* LaSc5Zn4 (P4/mmm), (101) surface, 6.5 Å film: vdW-DF3-opt2 (remark: doubtful: it includes the strain energy of another functional's geometry) surface energy σ 1.49 J m-2
* Sc3Pd2 (P4/mmm), (1 1 0)-oriented surface, film 9.2 angstroms in thickness: HSE06 (remark: doubtful: it includes the strain energy of another functional's geometry) surface energy σ 1.13 J m-2
* ordered HgS0.4Te0.6 (I-4m2), (1 0 0)-oriented surface, film 6.7 angstroms in thickness: LDA (remark: doubtful: it includes the strain energy of another functional's geometry) surface energy σ 0.28 J m-2
* Ti3Ni3GeSi2 (P-62m), (10-10)-oriented surface, film 21.0 angstroms in thickness: r2SCAN surface energy σ 2.78 J m-2
* HfFeP (Pnma), (1 0 0)-oriented surface, film 12.4 angstroms in thickness: HSE06 (remark: doubtful: it includes the strain energy of another functional's geometry) surface energy σ 2.48 J m-2
* LaZnSi (I-4m2), (100) surface, 6.3 Å film: MACE-MPA-0 (machine-learned potential) surface energy σ 1.11 J m-2
* FeCuO3 (R-3), (0001)-oriented surface, film 9.1 angstroms in thickness: PET-OMat-S+D3(BJ) (machine-learned potential) (remark: not the ground state) surface energy σ 1.05 J m-2
* LaY3S6 (P21/m), (0 1 0)-oriented surface, film 7.9 angstroms in thickness: r2SCAN surface energy σ 0.86 J m-2
* Zn2In3 (P4/mbm), (1 0 0)-oriented surface, film 14.4 angstroms in thickness: vdW-DF3-opt2 (remark: doubtful: it includes the strain energy of another functional's geometry) surface energy σ 0.62 J m-2
* LaCrS3 (Pnma), (001) surface, 19.4 Å film: optB88-vdW (remark: doubtful: it includes the strain energy of another functional's geometry) surface energy σ 1.07 J m-2
* ScZrN2 (R-3m), (11-20)-oriented surface, film 9.6 angstroms in thickness: PBEsol surface energy σ 3.06 J m-2
* Na3LiWO5 (P-1), (100) surface, 10.4 Å film: r2SCAN+D3(BJ) surface energy σ 1.20 J m-2
* Co2Pt2Ni3 (C2/m), (100) surface, 4.0 Å film: EAM (force field) surface energy σ 2.54 J m-2
* BaCuSn2 (Cmcm), (0 0 1)-oriented surface, film 4.6 angstroms in thickness: LDA (remark: doubtful: it includes the strain energy of another functional's geometry) surface energy σ 0.83 J m-2
* Fe3Ir8 (C2/m), (100) surface, 12.2 Å film: PET-OMat-S (machine-learned potential) surface energy σ 2.95 J m-2
* eta-Mn3N2 (I4/mmm), (1 1 0)-oriented surface, film 7.9 angstroms in thickness: HSE06 (remark: not the ground state; doubtful: it includes the strain energy of another functional's geometry) surface energy σ 0.43 J m-2
* WFe5Al4 (P4/mmm), (1 0 1)-oriented surface, film 8.5 angstroms in thickness: r2SCAN (remark: doubtful: the cell isn't fully relaxed) surface energy σ 2.19 J m-2
* Y2MnGa3 (P63/mmc), (10-10)-oriented surface, film 14.3 angstroms in thickness: MACE-MPA-0 (machine-learned potential) surface energy σ 1.10 J m-2
* LaHS2 (P21/m), (100) surface, 15.6 Å film: HSE06 (remark: doubtful: it includes the strain energy of another functional's geometry) surface energy σ 0.48 J m-2
* Zr2NbPd (P4/mmm), (1 1 0)-oriented surface, film 9.5 angstroms in thickness: r2SCAN+SOC (remark: doubtful: it includes the strain energy of another functional's geometry) surface energy σ 1.88 J m-2
* La3Rh4Ga2 (C2/m), (010) surface, 8.4 Å film: SOGGA (remark: doubtful: it includes the strain energy of another functional's geometry) surface energy σ 1.38 J m-2
* Pt3Ni (R-3m), (11-20)-oriented surface, film 4.1 angstroms in thickness: MEAM (force field) surface energy σ 2.00 J m-2
* Nb2NiAl3 (P63/mmc), (10-10) surface, 8.9 Å film: SOGGA (remark: doubtful: it includes the strain energy of another functional's geometry) surface energy σ 2.43 J m-2
* NbW2Mo (F-43m), (110) surface, 4.5 Å film: r2SCAN+SOC surface energy σ 3.05 J m-2
* Cd2ZnSSe2 (P3m1), (11-20)-oriented surface, film 10.3 angstroms in thickness: Stillinger-Weber (force field) surface energy σ 0.85 J m-2
* Mg2Zn2Se3Te (Cm), (0 1 0)-oriented surface, film 10.4 angstroms in thickness: MACE-MPA-0 (machine-learned potential) surface energy σ 0.33 J m-2
* Fe2CoNi4 (R3m), (11-20)-oriented surface, film 4.9 angstroms in thickness: MEAM (force field) surface energy σ 2.11 J m-2
* LiAgMoO4 (I-4), (100) surface, 12.6 Å film: PBEsol surface energy σ 0.27 J m-2
* Mg4Zr5 (I4/mmm), (1 0 0)-oriented surface, film 4.7 angstroms in thickness: PBEsol surface energy σ 1.58 J m-2
* Ni4AgAl5 (P4/mmm), (1 1 0)-oriented surface, film 6.1 angstroms in thickness: r2SCAN surface energy σ 1.58 J m-2
* TaZn3 (P63/mmc), (10-10) surface, 11.9 Å film: PET-MAD-S 1.6 (machine-learned potential) surface energy σ 1.90 J m-2
* Ti2NiAl3 (P63/mmc), (10-10)-oriented surface, film 13.2 angstroms in thickness: MEAM (force field) surface energy σ 1.89 J m-2